Within HSE03, Mn3Co3Si2 (R3m) is found to have a density of states N(E) averaged over approximately E$_{F}$ ± 0.2 eV of 0.158 states/eV per atom, a spin polarisation of the electronic states near the Fermi level of 77.57 % and a highest spin moment of any atom of 3.688 Bohr magnetons.
Within HSE06, ScZnIn$_{2}$ intermetallic (Cmcm, orthorhombic) (remark: doubtful: it includes the strain energy of another functional's geometry) is found to have a formation energy of -0.31 eV per atom.
Cs2SiH6 (Fm-3m) was studied in HSE06, where its calculated E$_{gap}$ equals 3.40 eV.
Ru$_{5}$Ir$_{6}$Co intermetallic (Immm, orthorhombic) was studied in PBEsol, where its formation energy equals -0.01 eV per atom.
MnAl intermetallic (Pm$\bar{3}$m, cubic) was studied in HISS, where its density of states N(E) averaged over approximately E$_{F}$ ± 0.4 eV equals 0.285 states/eV per atom, its spin polarisation of the electronic states near the Fermi level equals -53.35 % and its highest spin moment of any atom equals 3.920 Bohr magnetons. Experimentally, MnAl (τ, P4/mmm) has an ordered moment of 1.94 μB (for Mn).
A (001) film of Co2Ag2Cu (about 11 Å thick (on the ordered crystal's own axes), with Ni for the outermost Ag) was studied in HSE06, where its calculated E$_{gap}$ equals 0.00 eV.
Within WC, a (110) slab of RbCl$_{2}$F (P4/mmm, tetragonal) (11.2 Å film) is found to have a surface formation energy of 0.11 J/m2.
Co$_{8}$CuIrAl$_{10}$ intermetallic (P2/m, monoclinic) was studied in r2SCAN, where its density of states N(E) averaged over approximately E$_{F}$ ± 0.4 eV equals 0.411 states/eV per atom and its ΔH$_{mix}$ relative to Co$_{4}$CuAl$_{5}$ (R$\bar{3}$m) and Co$_{4}$IrAl$_{5}$ (R$\bar{3}$m) equals -2.689 meV per atom.
Within LDA, ordered Hf$_{0.5}$Ti$_{0.5}$Br$_{3}$ (P$\bar{3}$1m, trigonal) is found to have a density of states N(E) averaged over approximately E$_{F}$ ± 0.4 eV of 0.612 states/eV per atom and a spin polarisation of the electronic states near the Fermi level of 30.78 %.
Within rSCAN, ordered Na$_{0.5}$Li$_{0.5}$AlSe$_{2}$ (I$\bar{4}$, tetragonal) is found to have a formation energy of -1.23 eV per atom.
Within PBEsol, neutral Ru on the Al site (next to 4 Rh and 4 Ru) in Ru$_{2}$Rh$_{3}$CoAl$_{6}$ intermetallic (I4/mmm, tetragonal) (24-atom cell) is found to have a density of states N(E) averaged over approximately E$_{F}$ ± 0.4 eV of 0.380 states/eV per atom, a spin polarisation of the electronic states near the Fermi level of -8.77 % and a highest spin moment of any atom of 1.009 Bohr magnetons.
Within TASK, an atomically thin sheet of ordered In$_{0.25}$Ga$_{0.75}$Se$_{0.75}$S$_{0.25}$ (Pm, monoclinic) (2 layers) is found to have a calculated E$_{gap}$ of 2.56 eV.